tetragonal WRu<sub>2</sub>Ni (P4/mmm) (+1% uniaxial strain parallel to [001]) was studied in GGA-PBEsol, where its average DOS within approximately ±0.2 eV of the Fermi level equals 0.609 states/eV per atom, its average v<sub>F</sub> equals 4.468 10⁵ m/s, its ΔE vs. the undeformed cell equals 1.022 meV/atom and its σ (uniaxial, tension positive) equals 2.565 GPa.

Within optB86b-vdW, tetragonal AgNi<sub>2</sub>VS<sub>4</sub> (P-42m) (-1.2% uniaxial strain parallel to [110]) is found to have an average DOS within approximately ±0.2 eV of the Fermi level of 0.795 states/eV per atom, a spin polarization ratio near the Fermi energy of -50.64 % and a largest local magnetic moment (spin contribution) of 0.532 μB.

tetragonal Ti<sub>2</sub>Hg (I4/mmm) was studied in HSE, where its average DOS within approximately ±0.2 eV of the Fermi level equals 0.428 states/eV per atom and its average v<sub>F</sub> equals 3.414 10⁵ m/s.

BaAuAl2Ge (I4mm) was studied in HSE, where its average DOS within approximately ±0.2 eV of the Fermi level equals 0.268 states/eV per atom.

LuIr (P63/mmc) (+2.4% uniaxial strain along [0001]) was studied in r²SCAN, where its average DOS within approximately ±0.2 eV of the Fermi level equals 0.879 states/eV per atom, its average v<sub>F</sub> equals 3.307 10⁵ m/s, its ΔE vs. the undeformed cell equals 2.279 meV/atom and its σ (uniaxial, tension positive) equals 1.526 GPa.

hexagonal PtGa (P6<sub>3</sub>/mmc) was studied in r²SCAN, where its average DOS within approximately ±0.2 eV of the Fermi level equals 0.227 states/eV per atom, its orientationally averaged unscreened plasma frequency equals 7.063 eV, its in-plane Drude plasma frequency equals 7.986 eV, its c-axis Drude plasma frequency equals 4.702 eV, its ⟨ρλ⟩ (orientational average) equals 12.03 10⁻¹⁶ Ω m² and its resistivity–mean free path product in the basal plane equals 9.441 10⁻¹⁶ Ω m².

tetragonal BaLaAuO<sub>4</sub> (I4mm) (using the BaLaCuO<sub>4</sub> cell parameters) was studied in PBEsol+D3(BJ), where its average DOS within approximately ±0.2 eV of the Fermi level equals 0.308 states/eV per atom.

Within r²SCAN, tetragonal ScNb<sub>2</sub>Ru<sub>3</sub> (P4/mmm) (remark: doubtful) is found to have an average DOS within approximately ±0.2 eV of the Fermi level of 0.656 states/eV per atom.

Within mBEEF, tetragonal Ti<sub>3</sub>Cu<sub>2</sub> (I4/mmm) is found to have an average DOS within approximately ±0.2 eV of the Fermi level of 1.011 states/eV per atom.

Within r2SCAN+SOC, monoclinic Nb<sub>5</sub>Hf (C2/m) (-0.5% uniaxial strain parallel to [100]) is found to have an average DOS within approximately ±0.2 eV of the Fermi level of 1.419 states/eV per atom.

tetragonal Hf<sub>2</sub>Ag (I4/mmm) (using the Ti<sub>2</sub>Ag cell parameters) was studied in AM05, where its average DOS within approximately ±0.2 eV of the Fermi level equals 0.642 states/eV per atom and its average v<sub>F</sub> equals 4.437 10⁵ m/s.

Within r2SCAN+SOC, orthorhombic WZr<sub>3</sub>C<sub>4</sub> (Amm2) is found to have an average DOS within approximately ±0.2 eV of the Fermi level of 0.429 states/eV per atom.

Within WC, cubic NbRh<sub>2</sub>Zn (Fm-3m) is found to have an average DOS within approximately ±0.2 eV of the Fermi level of 0.796 states/eV per atom and an average v<sub>F</sub> of 2.662 10⁵ m/s.

Within GGA-PBEsol, tetragonal ZrRu<sub>2</sub>Si<sub>2</sub> (I4/mmm) is found to have an average DOS within approximately ±0.2 eV of the Fermi level of 0.434 states/eV per atom, a Voigt–Reuss–Hill shear modulus of 84.14 GPa, an E<sub>VRH</sub> of 221.8 GPa, an elastic stiffness c11 of 306.4 GPa, an elastic stiffness c12 of 151.4 GPa and an elastic stiffness c13 of 150.0 GPa.

Within GGA-PBEsol, tetragonal NiAu (P4/nmm) (at p = 6 GPa) is found to have an average DOS within approximately ±0.2 eV of the Fermi level of 1.011 states/eV per atom, an average v<sub>F</sub> of 2.412 10⁵ m/s, a spin polarization ratio near the Fermi energy of -59.40 % and a largest local magnetic moment (spin contribution) of 0.467 μB.

Within r2SCAN+SOC, Mg2TaPt3 (P4/mmm) is found to have an average DOS within approximately ±0.2 eV of the Fermi level of 0.407 states/eV per atom.

cubic TaRhNi<sub>4</sub> (F-43m) (-0.75% (001) biaxial strain) was studied in r2SCAN+rVV10, where its average DOS within approximately ±0.2 eV of the Fermi level equals 1.006 states/eV per atom, its ΔE vs. the undeformed cell equals 1.900 meV/atom and its average in-plane stress (σ<sub>xx</sub> + σ<sub>yy</sub>)/2 (tensile > 0) equals -3.573 GPa.

Within WC, tetragonal Mg<sub>3</sub>SnS<sub>4</sub> (P4/mmm) is found to have an average DOS within approximately ±0.2 eV of the Fermi level of 0.022 states/eV per atom.

Cu2GeS3 (Imm2) was studied in LDA, where its average DOS within approximately ±0.2 eV of the Fermi level equals 0.093 states/eV per atom.

Within HSE12, rhombohedral Sc<sub>2</sub>SeS (R-3m) is found to have an average DOS within approximately ±0.2 eV of the Fermi level of 0.336 states/eV per atom and an average v<sub>F</sub> of 5.185 10⁵ m/s.

monoclinic Co<sub>2</sub>PdNi<sub>2</sub> (C2/m) was studied in optB88-vdW, where its average DOS within approximately ±0.2 eV of the Fermi level equals 1.143 states/eV per atom, its spin polarization ratio near the Fermi energy equals -74.66 % and its largest local magnetic moment (spin contribution) equals 1.685 μB.

Within r2SCAN+SOC, MnP-type platinum monogermanide (-1.5% (100) biaxial strain) is found to have an average DOS within approximately ±0.2 eV of the Fermi level of 0.234 states/eV per atom, a ΔE vs. the undeformed cell of 4.720 meV/atom and an average in-plane stress (σ<sub>xx</sub> + σ<sub>yy</sub>)/2 (tensile > 0) of -3.179 GPa.

orthorhombic Cd<sub>2</sub>Sn<sub>2</sub>S<sub>3</sub>Te (Amm2) was studied in r2SCAN+rVV10 (remark: doubtful: it relaxed to a cell whose proportions differ from the given one's by over 8%), where its average DOS within approximately ±0.2 eV of the Fermi level equals 0.069 states/eV per atom.

tetragonal MgRhCu<sub>2</sub> (I-4m2) (using the MgAgCu<sub>2</sub> cell parameters) was studied in HSE, where its average DOS within approximately ±0.2 eV of the Fermi level equals 0.368 states/eV per atom and its average v<sub>F</sub> equals 6.621 10⁵ m/s.